First-principles data

rev-vdW-DF2 predicts that FeNiCl4 [C2/m] (-0.8% uniaxial deformation along [010]) has a unit cell dimension a of 11.65 Å, a lattice parameter b of 3.441 Å, a unit cell dimension c of 6.072 Å, a ρ_calc of 3.553 g/cm^3, an average nearest-neighbor distance ⟨d_NN⟩ of 2.406 Å and a shortest Cl–X distance (X in the first shell) of 2.395 Å.
GGA-PBE gives SrAsFeReO6 [R3] (fixed SrAsFeMnO6 cell) an average nearest-neighbor distance ⟨d_NN⟩ of 1.968 Å and a mean distance d_avg of the 3 nearest atoms from the Re site of 1.896 Å.